{"formula": "CSe2", "sg": "No. 15", "xc": "r²SCAN+D3(BJ)", "computed smallest direct gap [eV]": 2.148}
{"formula": "ZrHfY4N6", "sg": "No. 12", "case": "-1.2% biaxial strain parallel to (001)", "xc": "DFT-PBEsol", "volume [Å³ per atom]": 13.0}
{"formula": "Zn2Ag2Al", "sg": "I4/mmm", "xc": "DFT (r2SCAN)", "density of states within about 0.2 eV of the Fermi level [states/eV per atom]": 0.272, "Drude plasma energy (mean over directions) [eV]": 8.655, "Drude plasma energy (in the basal plane) [eV]": 9.076, "Drude plasma energy (along c) [eV]": 7.745, "resistivity times mean free path, ρλ (mean over directions) [10⁻¹⁶ Ω m²]": 8.905, "resistivity times mean free path, ρλ (in the basal plane) [10⁻¹⁶ Ω m²]": 8.091}
{"formula": "PtSnS2Te2", "sg": "No. 156", "case": "-1% biaxial strain parallel to (0001)", "xc": "DFT (LDA)", "density of states within about 0.2 eV of the Fermi level [states/eV per atom]": 0.257}
{"formula": "Al2Ni3Ca", "sg": "No. 191", "xc": "LAK", "volume [Å³ per atom]": 15.4}
{"formula": "GaAlSe3", "sg": "No. 9", "xc": "DFT (LDA)", "hole mass (harmonic mean over directions) [m_e]": 0.422, "energy of mixing from Ga2Se3 and Al2Se3 in the I41md structure [meV/atom]": 1.731}
{"formula": "AlTi3C2N2", "sg": "No. 156", "xc": "hybrid DFT (HSE06)", "remark": "doubtful: it includes the strain energy of another functional's geometry", "formation energy [eV per atom]": -1.06}
{"formula": "InCdPS", "sg": "No. 160", "case": "uniaxially strained by +2.4% along [0001]", "xc": "DFT-PBEsol", "energy relative to the unstrained cell [meV/atom]": 3.621, "uniaxial stress, positive in tension [GPa]": 2.175}
{"formula": "Al4BNAs4", "sg": "No. 160", "xc": "mBEEF", "volume [Å³ per atom]": 18.2}
{"formula": "AlB4N5", "sg": "I-4", "case": "+1.5% biaxial strain in the (001) plane", "xc": "HSE06+BSE", "refractive index at 589 nm with excitons": 2.143}
{"formula": "InAg2Cu", "sg": "No. 139", "xc": "TM", "formation energy [eV per atom]": -0.01}
{"formula": "NaInRuH6", "sg": "P312", "xc": "hybrid DFT (HSE06)", "computed band gap [eV]": 3.28}